According to DFT (r2SCAN), manganese incorporated on the tantalum sublattice in fergusonite O4TaY (C2/c) (1-in-4 replacement) has a lattice constant a of 7.029 Å, a lattice constant b of 11.02 Å, a lattice constant c of 5.028 Å, a mean distance from the doped site to its 4 nearest neighbours of 1.729 Å and a change in volume per atom of -0.925 %. At the DFT (r2SCAN) level, AuIrMg4Rh2 (C2/m) shows a lattice constant a of 7.627 Å, a lattice constant b of 4.421 Å, a lattice constant c of 7.614 Å, a density of 9.481 g/cm³, a mean distance to the nearest neighbour of 2.659 Å and a mean distance from Rh to its 8 nearest neighbours of 2.701 Å. At the DFT (PBEsol) level, W substituting for Si (4-fold site) in BaSi4O9 (P-6c2) (1 in 8) shows a net spin moment of the cell of 2 μB and a largest spin moment on one atom of 0.903 μB. According to DFT (r2SCAN), CoGa2 (P4/mmm) has a density of 7.530 g/cm³, a mean distance to the nearest neighbour of 2.427 Å, a lattice constant a of 4.082 Å, a lattice constant c of 2.626 Å and a mean distance from Ga to its 15 nearest neighbours of 3.068 Å. According to HSE12, AuHf4N2Sn (P-6m2) has a density of states within about 0.4 eV of the Fermi level of 0.260 states/eV per atom. At the DFT (LDA) level, a neutral tin vacancy (next to 4 S and 2 Se) in a sheet of SSeSn (24-atom supercell, elemental reference states) shows a defect formation energy of 3.94 eV. At the r2SCAN-L level, Ag4Au5Cu6 (R3) shows a volume of 16.9 Å³/atom. According to r2SCAN+D3(BJ), a neutral scandium vacancy (site 3 of 6) in GaN8Sc6Y (Pmm2) (simulation box of 32 atoms) (remark: doubtful: the moment doesn't fit the electron count, so bands are partly filled on this k-mesh) has a net spin moment of the cell of 2.664 μB and a largest spin moment on one atom of 0.418 μB. According to MACE-MPA-0 (machine-learned potential), Ga substituting for Co in CoNi3Al4 (C2/m) (1 in 4) has a substitution energy of 1.89 eV. According to hybrid DFT (HSE06), Cd4SSeTe3Zn (Cm) has a mean distance from Se to its 4 nearest neighbours of 2.633 Å and a mean distance from S to its 4 nearest neighbours of 2.541 Å. At the DFT (PBEsol) level, the (110) surface of CoRuScZr (P4mm) (film thickness 4.5 Å) (remark: doubtful) shows a largest spin moment on one atom of 0.000 μB. At the DFT (PBEsol) level, a neutral native silicon interstitial in CSi6 (R3m) (in the silicon-rich limit, using a cell of 42 atoms) shows a defect formation energy of 0.38 eV.